Computed values

Compound	Space group	Case	Theory	Remark	Result
IrPtNi$_2$Si$_4$	Pm, no. 6	-	GGA-PBE	-	density of states within about 0.2 eV of the Fermi level 0.240 states/eV per atom
Y$_2$Re$_4$SiGeC$_2$	Amm2, no. 38	+1.6% biaxial strain in the (001) plane	GGA-PBE	-	density of states within about 0.2 eV of the Fermi level 0.513 states/eV per atom; energy relative to the unstrained cell 7.126 meV/atom; mean in-plane stress, positive in tension 4.659 GPa
Al2PSb	P4/mmm	at 1.5 GPa	GGA-PBEsol	-	density of states within about 0.2 eV of the Fermi level 0.499 states/eV per atom
Pt$_2$Ni$_3$	I4/mmm, no. 139	-	r²SCAN	-	density of states within about 0.2 eV of the Fermi level 1.133 states/eV per atom; spin polarisation near the Fermi level -67.57 %; largest spin moment on one atom 0.828 μB
barium manganese arsenide (BaMn$_2$As$_2$)	I4/mmm, no. 139	-	DFT-LDA	doubtful	density of states within about 0.2 eV of the Fermi level 0.380 states/eV per atom
NbSnS$_3$Se	P3m1, no. 156	-	PW91	-	density of states within about 0.2 eV of the Fermi level 0.540 states/eV per atom
rutile-type tungsten(IV) oxide	-	-2% biaxial strain in the (110) plane	r2SCAN+SOC	-	density of states within about 0.2 eV of the Fermi level 0.206 states/eV per atom
AuCuIn	F$\bar{4}$3m, no. 216	-	GGA-PBEsol	-	density of states within about 0.2 eV of the Fermi level 0.396 states/eV per atom; Drude plasma energy (mean over directions) 8.236 eV; resistivity times mean free path, ρλ (mean over directions) 8.401 10⁻¹⁶ Ω m²